Computed values

At the r²SCAN level, MgSn3 (space group Pm-3m, #221) shows an average volume per atom of 25.5 Å3/atom. According to r²SCAN, YTiSbO6 (space group P312) has an average volume per atom of 12.5 Å3/atom. According to r²SCAN, TaO(AsO4) (space group P212121, #19) has an optical dielectric constant of 3.60, a lowest optical phonon frequency ω_opt(Γ) of 42 cm⁻¹, an ω_max(Γ) with LO–TO splitting of 1066 cm⁻¹ and a mean wavenumber of the polar vibrational modes of 205 cm⁻¹. At the strained cells' levels (r2SCAN, without spin-orbit coupling) level, RaPo (space group Fm-3m) (temperature: 600, bands: hse06, carriers: electrons, doping: 19) shows a deformation potential Ξ of the conduction band of 3.0 eV. According to r²SCAN, FeRu2Al4Si (space group P4/mmm, #123) has a bulk modulus K of 183 GPa. According to r²SCAN, FeAl3 (space group P42/mnm) has a formation energy from the elements of -0.21 eV per atom. Experimentally, FeAl3 (C2/m) has a formation enthalpy of -27 kcal/mol (298 K). At the HSE06 level, Sr8Bi6PaSbO24 (space group P-1, #2) shows a magnetic moment of 0.00 μB per atom. At the HSE06 level, BaLa2O2F4 (space group I4/mmm) shows a theoretical direct band gap of 6.15 eV. At the r2SCAN+rVV10 level, KInS2 (space group R-3m, #166) shows a magnetic moment of 0.00 μB per atom. At the r²SCAN level, Sc3InTe6 (space group R3, #146) shows a bulk modulus K of 50 GPa. At the GGA-PBEsol level, Be12SiB6 (space group Pmm2, #25) shows a formation energy from the elements of -0.01 eV per atom. At the r2SCAN+rVV10 level, MgHf4S8 (space group F-43m) shows a shear modulus μ of 26 GPa and a Young's modulus (Y) of 68 GPa.